DFT results

A Ga atom (bonded to 3 O and 1 H; to 4 O without the defect; 1.75 Å from the defect) at an O vacancy holding two H (charge 0; as two H on metals; the missing O was bonded to 3 Ga; nearest metals Ga at 1.8 Å, Ga at 1.9 Å, Ga at 2.0 Å, Ga at 2.8 Å and Ga at 3.2 Å) in amorphous Ga2O3 was studied in r²SCAN (remark: not checked against measurements; a learned potential made the glass; with the core hole its sign may differ), where its initial-state Ga 1s core-level shift (CLS) from the mean Ga binding energy in the defect-free film equals 0.29 eV and its initial-state gallium 1s core-electron binding energy minus that of the same atom without the defect equals 0.53 eV.
A Ga atom (bonded to 4 O; 3.83 Å from the defect) at an O vacancy holding one H (charge -1; as H on metal; the missing O was bonded to 1 In, 2 Ga and 1 Zn; nearest metals Ga at 1.6 Å, Ga at 1.8 Å, Zn at 2.5 Å, In at 2.8 Å and Ga at 3.3 Å) in amorphous multicomponent oxide with In, Ga and Zn cations in a mole ratio of 2:3:1 was studied in r²SCAN (remark: not checked against measurements; a learned potential made the glass; metals trap two of the electrons, and in HSE06 such forms are almost never as stable as charge +1; without the cell's charged background, about 0.2 eV higher per unit of positive charge; with the core hole its sign may differ), where its initial-state Ga 1s core-level shift (CLS) from the mean Ga binding energy in the defect-free film equals 0.08 eV and its initial-state gallium 1s core-electron binding energy minus that of the same atom without the defect equals -0.22 eV.
Within r²SCAN, a Ga atom (bonded to 4 O; to 5 O without the defect; 3.81 Å from the defect) at an O vacancy (charge +2; the missing O was bonded to 3 Ga; nearest metals Ga at 1.9 Å, Ga at 2.2 Å, Ga at 2.8 Å, Ga at 3.0 Å and Ga at 3.3 Å) in a-InGaO (In:Ga = 1:5) (remark: not checked against measurements; a learned potential made the glass; includes a lasting rearrangement of the glass; without the cell's charged background, about 0.2 eV higher per unit of positive charge; with the core hole its sign may differ) is found to have an initial-state Ga 1s core-level shift (CLS) from the mean Ga binding energy in the defect-free film of 0.23 eV and an initial-state gallium 1s core-electron binding energy minus that of the same atom without the defect of 0.07 eV.
Within r²SCAN, a Ga atom (bonded to 4 O; 3.70 Å from the defect) at an O vacancy (charge +2; the missing O was bonded to 2 Ga and 1 Zn; nearest metals Zn at 2.6 Å, Ga at 2.9 Å, Ga at 3.0 Å, Zn at 3.1 Å and Zn at 3.2 Å) in amorphous multicomponent oxide with In, Ga and Zn cations in a mole ratio of 1:1:2 (remark: not checked against measurements; a learned potential made the glass; includes a lasting rearrangement of the glass; without the cell's charged background, about 0.2 eV higher per unit of positive charge; with the core hole its sign may differ) is found to have an initial-state Ga 1s core-level shift (CLS) from the mean Ga binding energy in the defect-free film of 0.08 eV and an initial-state gallium 1s core-electron binding energy minus that of the same atom without the defect of 0.15 eV.